{"compound": "ZnSe", "system": "+1% strain applied along the [111] axis", "method": "PBEsol on HSE06 bands + SOC", "electron mobility at 300 K (mean over directions) [cm²/(V s)]": 790.2, "electron mobility at 300 K (along the stress) [cm²/(V s)]": 799.4, "electron mobility at 300 K (across the stress, on average) [cm²/(V s)]": 785.6, "hole mobility at 300 K (mean over directions) [cm²/(V s)]": 84.34, "hole mobility at 300 K (along the stress) [cm²/(V s)]": 49.70, "hole mobility at 300 K (across the stress, on average) [cm²/(V s)]": 101.7, "observed": "ZnSe (F-43m): electron mobility = 530 cm²/(V s) (300 K, undoped); unstrained ZnSe (zincblende, F-43m): hole mobility = 28 cm²/(V s) (300 K, intrinsic)"}
{"compound": "BN", "space_group": "P6̄m2, hexagonal", "system": "(0001) in-plane biaxial strain of -4.5%, no out-of-plane cell relaxation", "method": "rev-vdW-DF2", "remark": "doubtful", "hole mass (harmonic mean over directions) [m_e]": 0.853}
{"compound": "Pb₂Si", "space_group": "Fm3̄m, cubic", "method": "PBEsol", "density of states within about 0.2 eV of the Fermi level [states/eV per atom]": 0.431, "mean Fermi velocity [10⁵ m/s]": 7.787, "shear modulus (Hill average) [GPa]": 6.35, "Young's modulus (Hill average) [GPa]": 18.24, "elastic constant C11 [GPa]": 64.22, "elastic constant C12 [GPa]": 38.58}
{"compound": "NaN3", "space_group": "R-3m", "system": "started as R-3m", "method": "WC", "hole mass (harmonic mean over directions) [m_e]": 2.279}
{"compound": "beta-Sn", "space_group": "I4₁/amd, tetragonal", "system": "under biaxial strain of -0.8% in the (001) plane", "method": "PBEsol", "density of states within about 0.2 eV of the Fermi level [states/eV per atom]": 0.460, "mean Fermi velocity [10⁵ m/s]": 12.96, "Drude plasma energy (mean over directions) [eV]": 9.145, "Drude plasma energy (in the basal plane) [eV]": 9.433, "Drude plasma energy (along c) [eV]": 8.540, "resistivity times mean free path, ρλ (mean over directions) [10⁻¹⁶ Ω m²]": 8.279}
{"compound": "Hf₃MoAl₂N₂", "space_group": "P3m1, trigonal", "method": "LDA", "density of states within about 0.2 eV of the Fermi level [states/eV per atom]": 0.334}
{"compound": "rock salt ZrC", "space_group": "Fm3̄m, cubic", "system": "+1.5% strain applied along the [110] axis", "method": "PBE", "density of states within about 0.2 eV of the Fermi level [states/eV per atom]": 0.152, "mean Fermi velocity [10⁵ m/s]": 5.436, "Drude plasma energy (mean over directions) [eV]": 3.154, "resistivity times mean free path, ρλ (mean over directions) [10⁻¹⁶ Ω m²]": 32.01, "energy relative to the unstrained cell [meV/atom]": 3.468, "uniaxial stress, positive in tension [GPa]": 5.570}
{"compound": "NaLi₃I₄", "space_group": "Pm3̄m, cubic", "method": "PET-OMAD-S (machine-learned potential)", "volume [Å³ per atom]": 27.7}
{"compound": "cubic Mg₂Si", "method": "HSE06", "calculated band gap [eV]": 0.59, "observed": "band gap = 0.77 eV (antifluorite, 0 K, indirect)"}
{"compound": "B₂AsSb", "space_group": "P4̄m2, tetragonal", "system": "pressure: 8 GPa", "method": "PBEsol", "lowest optical phonon at the zone centre (negative if imaginary) [cm⁻¹]": 151.3, "mean lattice thermal conductivity at 300 K [W/(m K)]": 329.7, "lattice thermal conductivity across the c axis at 300 K [W/(m K)]": 377.2, "lattice thermal conductivity along the c axis at 300 K [W/(m K)]": 234.6, "mean lattice thermal conductivity at 300 K with a single isotope of each element [W/(m K)]": 410.5}
{"compound": "ScInN₂", "space_group": "P3m1, trigonal", "method": "rev-vdW-DF2", "lowest optical phonon at the zone centre (negative if imaginary) [cm⁻¹]": 117.2}
{"compound": "B2 CoAl", "space_group": "Pm-3m", "system": "+2.25% uniaxial strain along [110]", "method": "PBEsol", "density of states within about 0.2 eV of the Fermi level [states/eV per atom]": 0.424, "Drude plasma energy (mean over directions) [eV]": 4.003, "resistivity times mean free path, ρλ (mean over directions) [10⁻¹⁶ Ω m²]": 17.10, "energy relative to the unstrained cell [meV/atom]": 5.678, "uniaxial stress, positive in tension [GPa]": 7.042}
{"compound": "TiN", "system": "-1% strain applied along the [111] axis", "method": "SevenNet-l3i5 (machine-learned potential)", "energy relative to the unstrained cell [meV/atom]": 0.984, "uniaxial stress, positive in tension [GPa]": -3.254}
{"compound": "PdMg", "space_group": "Pm3̄m, cubic", "system": "in the unit cell of PdIn", "method": "PBE", "density of states within about 0.2 eV of the Fermi level [states/eV per atom]": 0.432, "mean Fermi velocity [10⁵ m/s]": 6.481, "Drude plasma energy (mean over directions) [eV]": 7.391, "resistivity times mean free path, ρλ (mean over directions) [10⁻¹⁶ Ω m²]": 8.534}
{"compound": "TaWSi₄", "space_group": "P4/mmm, tetragonal", "method": "RPBE", "formation energy [eV per atom]": -0.34}
{"compound": "Al₂AsSb", "space_group": "P4̄m2, tetragonal", "system": "under biaxial strain of -0.75% in the (001) plane", "method": "PBEsol", "mean electron effective mass [electron masses]": 0.13}